Computed values

* Nb$_3$Te$_2$ (space group I4/mmm): anisotropic Eliashberg theory in r²SCAN T$_c$ (anisotropic Eliashberg, r2SCAN) 1.6 K
* BaCd (space group Pm-3m): anisotropic Eliashberg theory in r²SCAN T$_c$ (anisotropic Eliashberg, r2SCAN) 0.3 K
* Ti$_3$Nb$_2$Mo (space group P2$_1$/m): anisotropic Eliashberg theory in r²SCAN T$_c$ (anisotropic Eliashberg, r2SCAN) 7.1 K
* Ho2Rh3Sn5 (space group Cmc21): anisotropic Eliashberg theory in r²SCAN T$_c$ (anisotropic Eliashberg, r2SCAN) 0.1 K